Computed values

formula  case  theory  remark  result
bare GaAs (110) substrate  C atom (bonded to 3 H and Pt; C-Pt 2.03 Å) of intact adsorbed Pt(MeCp)Me3, adsorbate coverage of 0.74 per nm²  HSE06 ΔSCF on r²SCAN+rVV10 geometries  its lab check passed, but had no case like this; partly dissociated, with a bond stretched by over 18%; less sure, as electrons probably drifted into a level that the hole pulls down  binding energy E_b of the carbon 1s level with respect to the vacuum level of the surface without adsorbates (calibrated to one measured line) 289.62 eV
amorphous Ta2O5 with 4.7 OH per nm²  C atom (in C8H20N2OTa; bonded to 3 H and C; C-C 1.53 Å; one of 4 alike) of the adsorbed product of the step O-Ta(NtBu)(NEt2)2* + H2O → O-Ta(NtBu)(NEt2)(OH)* + HNEt2 (earlier: Ta(NtBu)(NEt2)3 binds at O-H and loses NEt2 as HNEt2), coverage 0.79 per nm²  r²SCAN ΔSCF on r²SCAN+rVV10 geometries  its lab check passed, but had no case like this; one small patch, and a learned potential made the glass; the surface is metastable, as it has a lower form; the product may have lower forms  binding energy E_b of the carbon 1s level with respect to the vacuum level of the surface without adsorbates (calibrated to one measured line) 288.90 eV
adsorbate-free Rh (111) facet  C atom (in C5H4; bonded to 2 C, and to 3 Rh of the surface) of the adsorbed product of the step C5H5* → C5H4* + H* (earlier: Cp is adsorbed alone), adsorbate coverage of 1.01 per nm²  PBEsol ΔSCF on r²SCAN+rVV10 geometries  its lab check passed, but had no case like this; the product may have lower forms  E_B(C 1s) (E_F = 0, calibrated to one experimental line) 284.01 eV
Si0.5Ge0.5(100) with every Si–Ge dimer saturated by OH (on Si) and H (on Ge), adjacent dimers in a row oppositely oriented  C atom (in C2H4; bonded to 2 H and C, and to Ge of the surface) of reacted C2H4 (inserted into a surface Ge-Si bond), adsorbate coverage of 0.82 per nm²  r²SCAN ΔSCF on r²SCAN+rVV10 geometries  one random arrangement of the alloy; other products may be lower  binding energy E_b of the carbon 1s level with respect to the vacuum level of the surface without adsorbates (calibrated to one measured line) 288.54 eV
monolayer-H-terminated diamond(111) (one H per top C)  surface C atom (bonded to 3 C, and to Si of the adsorbate; 0.1 Å above the adsorbate-free surface's top heavy atom) beside the adsorbed product of the step C-H* + SiMe3(NMe2) → C-SiMe3* + HNMe2, adsorbate coverage of 1.14 per nm²  HSE06 ΔSCF on r²SCAN+rVV10 geometries  its lab check passed, but had no case like this; the product may have lower forms  binding energy E_b of the carbon 1s level with respect to the vacuum level of the surface without adsorbates (calibrated to one measured line) 288.18 eV; C 1s binding energy shift relative to the substrate peak -0.04 eV
adsorbate-free Cu (111) facet  C atom (bonded to 2 F, and to 2 Cu of the surface) of intact adsorbed CF2, adsorbate coverage of 1.14 per nm²  RPBE ΔSCF on r²SCAN+rVV10 geometries  its lab check passed, but had no case like this  E_B(C 1s) (E_F = 0, calibrated to one experimental line) 286.35 eV
adsorbate-free Ru (0001) facet  C atom (bonded to 3 H and C) of intact adsorbed BuPO3H2, adsorbate coverage of 0.63 per nm²  RPBE ΔSCF on r²SCAN+rVV10 geometries  its lab check passed, but had no case like this  E_B(C 1s) (E_F = 0, calibrated to one experimental line) 284.30 eV
fluorinated m-HfO2(001) with 7.6 bridging F/nm²  C atom (bonded to 2 C and N) of intact adsorbed aniline, adsorbate coverage of 0.95 per nm²  PBEsol ΔSCF on r²SCAN+rVV10 geometries  its lab check passed, but had no case like this; one of several forms of this termination; the surface is metastable, as it has a lower form  binding energy E_b of the carbon 1s level with respect to the vacuum level of the surface without adsorbates (calibrated to one measured line) 291.39 eV
α-cristobalite SiO2(101) with 4.9 single silanols per nm²  C atom (in C2H5Cl3W; bonded to 2 H, C and W) of the adsorbed product of the step O-WCl4* + BEt3 → O-WEtCl3* + BEt2Cl (earlier: WCl5 binds at O-H and loses Cl as HCl), coverage 0.61 per nm²  HSE06 ΔSCF on r²SCAN+rVV10 geometries  its lab check passed, but had no case like this; the product may have lower forms  binding energy E_b of the carbon 1s level with respect to the vacuum level of the surface without adsorbates (calibrated to one measured line) 289.90 eV
hydroxylated α-Al2O3(0001), with 15.3 bridging OH per nm²  C atom (in a molecule with no bond to the surface; bonded to 3 H and N; one of 10 alike) of intact adsorbed Ta(NMe2)5, coverage 0.73 per nm²  r²SCAN ΔSCF on r²SCAN+rVV10 geometries  its lab check passed, but had no case like this  binding energy E_b of the carbon 1s level with respect to the vacuum level of the surface without adsorbates (calibrated to one measured line) 289.86 eV
bare (0001)-oriented slab of hexagonal La2O3  C atom (bonded to H and 2 C, and to La of the surface; one of 2 alike) of intact adsorbed aniline, adsorbate coverage of 0.83 per nm²  HSE06 ΔSCF on r²SCAN+rVV10 geometries  its lab check passed, but had no case like this; a little less sure, as it converged slowly  binding energy E_b of the carbon 1s level with respect to the vacuum level of the surface without adsorbates (calibrated to one measured line) 289.86 eV
bare (0001) β-Si3N4  C atom (in C8H12Pt; bonded to H and 2 C, and to N of the surface) of reacted Pt(MeCp)Me3 (split into C9H15Pt (on N and Si) and H (on N)), adsorbate coverage of 0.67 per nm²  PBEsol ΔSCF on r²SCAN+rVV10 geometries  its lab check passed, but had no case like this; the surface is metastable, as it has a lower form; other products may be lower  binding energy E_b of the carbon 1s level with respect to the vacuum level of the surface without adsorbates (calibrated to one measured line) 291.66 eV
bare AlN (10-10) substrate  C atom (bonded to O and Mo, and to N of the surface; C-O 1.29 Å, C-Mo 2.20 Å, C-surface N 1.44 Å) of intact adsorbed Mo(CO)6, adsorbate coverage of 1.08 per nm²  HSE06 ΔSCF on r²SCAN+rVV10 geometries  its lab check passed, but had no case like this; a bond of the surface opens; less sure, as electrons probably drifted into a level that the hole pulls down  binding energy E_b of the carbon 1s level with respect to the vacuum level of the surface without adsorbates (calibrated to one measured line) 291.44 eV
bare W(110)  C atom (bonded to H and 2 C, and to W of the surface) of intact adsorbed HfCp(NMe2)3, coverage 0.88 per nm²  r²SCAN ΔSCF on r²SCAN+rVV10 geometries  its lab check passed, but had no case like this; partly dissociated, with a bond stretched by over 18%  E_B(C 1s) (E_F = 0, calibrated to one experimental line) 284.09 eV
Si(100)-p(2×2) (clean, buckled dimers)  C atom (bonded to 3 H and C; one of 4 alike) of intact adsorbed SiH2(NEt2)2, adsorbate coverage of 0.42 per nm²  HSE06 ΔSCF on r²SCAN+rVV10 geometries  its lab check passed, but had no case like this; partly dissociated, with a bond stretched by over 18%; at best metastable, as a reacted form is lower  binding energy E_b of the carbon 1s level with respect to the vacuum level of the surface without adsorbates (calibrated to one measured line) 290.07 eV
adsorbate-free Mo (110) facet  C atom (bonded to 3 H and C) of intact adsorbed HNEtMe, adsorbate coverage of 0.89 per nm²  r²SCAN ΔSCF on r²SCAN+rVV10 geometries  its lab check passed, but had no case like this  E_B(C 1s) (E_F = 0, calibrated to one experimental line) 285.02 eV